Crystal & Symmetry & Functional & Result \\
\hline
CaY2Au4Zn & R-3m & r2SCAN & average Bader volume of Ca 12.8 Å3; average Bader volume of Y 14.9 Å3; average Bader volume of Au 27.9 Å3; average Bader volume of Zn 16.0 Å3 \\
Ce2WN4 & I4/mmm & r2SCAN & average Bader volume of Ce 17.4 Å3; average Bader volume of W 9.3 Å3; average Bader volume of N 12.9 Å3 \\
Rb4Au3Cd & Pmm2 & r2SCAN & average Bader volume of Rb 32.6 Å3; average Bader volume of Au 44.1 Å3; average Bader volume of Cd 43.5 Å3 \\
Na3Zn2AuO6 & C2/m & r2SCAN & average Bader volume of Na 7.7 Å3; average Bader volume of Zn 9.1 Å3; average Bader volume of Au 12.2 Å3; average Bader volume of O 13.1 Å3 \\
ZrNbMo14 & Cmmm & r2SCAN & average Bader volume of Zr 13.0 Å3; average Bader volume of Nb 14.8 Å3; average Bader volume of Mo 16.4 Å3 \\
NbWMo & P3m1 & r2SCAN & average Bader volume of Nb 14.4 Å3; average Bader volume of W 18.3 Å3; average Bader volume of Mo 16.4 Å3 \\
LaNbSi3 & P63/mmc & r2SCAN & average Bader volume of La 20.7 Å3; average Bader volume of Nb 15.9 Å3; average Bader volume of Si 20.4 Å3 \\
C8H20Cl2N2O3Pt & P-1 & r2SCAN+rVV10 & average Bader volume of N 9.3 Å3; average Bader volume of H 5.5 Å3; average Bader volume of Pt 13.4 Å3; average Bader volume of C 8.2 Å3; average Bader volume of O 15.4 Å3; average Bader volume of Cl 29.8 Å3 \\
Rb3PdBr6 & P21/c & r2SCAN+rVV10 & average Bader volume of Rb 28.8 Å3; average Bader volume of Pd 15.4 Å3; average Bader volume of Br 40.2 Å3 \\
BaAc2TiN4 & Cmcm & r2SCAN & average Bader volume of Ba 27.6 Å3; average Bader volume of Ac 23.3 Å3; average Bader volume of Ti 9.2 Å3; average Bader volume of N 18.8 Å3 \\
Sc2Ni3Ge & R-3m & r2SCAN & average Bader volume of Sc 10.8 Å3; average Bader volume of Ni 15.2 Å3; average Bader volume of Ge 17.2 Å3 \\
NbCrMnAl & F-43m & r2SCAN & average Bader volume of Nb 15.3 Å3; average Bader volume of Cr 14.1 Å3; average Bader volume of Mn 15.9 Å3; average Bader volume of Al 10.3 Å3 \\
MnIn2O5 & Pnma & r2SCAN+U & average Bader volume of Mn 6.7 Å3; average Bader volume of In 11.9 Å3; average Bader volume of O 12.1 Å3 \\
PdIn6Sb2 & P-62m & r2SCAN+rVV10 & average Bader volume of Pd 21.6 Å3; average Bader volume of In 23.5 Å3; average Bader volume of Sb 31.3 Å3 \\
SrNi2O4 & P21/m & r2SCAN+U & average Bader volume of Sr 17.7 Å3; average Bader volume of Ni 7.6 Å3; average Bader volume of O 12.8 Å3 \\
Sc2ZrRu2 & Cmmm & r2SCAN & average Bader volume of Sc 16.6 Å3; average Bader volume of Zr 12.9 Å3; average Bader volume of Ru 26.3 Å3 \\
LaCuZnP2 & P3m1 & r2SCAN & average Bader volume of La 20.9 Å3; average Bader volume of Cu 14.4 Å3; average Bader volume of Zn 13.8 Å3; average Bader volume of P 23.8 Å3 \\
Pb3BrCl5 & C2/m & r2SCAN+rVV10 & average Bader volume of Pb 24.9 Å3; average Bader volume of Br 41.4 Å3; average Bader volume of Cl 35.7 Å3 \\
KNaPb2Br6 & R3 & r2SCAN+rVV10 & average Bader volume of K 21.6 Å3; average Bader volume of Na 10.0 Å3; average Bader volume of Pb 25.7 Å3; average Bader volume of Br 43.0 Å3 \\
VNi6Rh & Amm2 & r2SCAN & average Bader volume of V 9.1 Å3; average Bader volume of Ni 11.0 Å3; average Bader volume of Rh 14.7 Å3 \\
Sr5Ca & Amm2 & r2SCAN & average Bader volume of Sr 45.1 Å3; average Bader volume of Ca 65.8 Å3 \\
FeCoB & Pmma & r2SCAN & average Bader volume of Fe 9.2 Å3; average Bader volume of Co 10.1 Å3; average Bader volume of B 7.9 Å3 \\
RhAu2Sn4 & C2/m & r2SCAN & average Bader volume of Rh 19.6 Å3; average Bader volume of Au 24.9 Å3; average Bader volume of Sn 22.1 Å3 \\
K3TeCl & P21/m & r2SCAN+rVV10 & average Bader volume of K 23.9 Å3; average Bader volume of Te 67.2 Å3; average Bader volume of Cl 40.7 Å3 \\
Ti6CO2 & Pnnm & r2SCAN & average Bader volume of Ti 13.1 Å3; average Bader volume of C 13.3 Å3; average Bader volume of O 9.9 Å3 \\
Pd6PtSi & R-3 & r2SCAN & average Bader volume of Pd 16.0 Å3; average Bader volume of Pt 18.1 Å3; average Bader volume of Si 7.4 Å3 \\
Zr2Ti2Co2In5 & P2/m & r2SCAN & average Bader volume of Zr 15.2 Å3; average Bader volume of Ti 12.2 Å3; average Bader volume of Co 16.9 Å3; average Bader volume of In 24.3 Å3 \\
PtTe2 & Pnma & r2SCAN+rVV10 & average Bader volume of Pt 21.3 Å3; average Bader volume of Te 27.0 Å3 \\
NaInCl2F2 & P2/c & r2SCAN & average Bader volume of Na 9.2 Å3; average Bader volume of In 12.8 Å3; average Bader volume of Cl 29.2 Å3; average Bader volume of F 17.6 Å3 \\
Fr2AsCl5 & I4mm & r2SCAN+rVV10 & average Bader volume of Fr 41.2 Å3; average Bader volume of As 17.1 Å3; average Bader volume of Cl 32.5 Å3 \\
TaS3 & P21/m & r2SCAN+rVV10 & average Bader volume of Ta 11.5 Å3; average Bader volume of S 20.2 Å3 \\
CuIr2O6 & P42/mnm & r2SCAN+U & average Bader volume of Cu 8.2 Å3; average Bader volume of Ir 11.4 Å3; average Bader volume of O 10.4 Å3 \\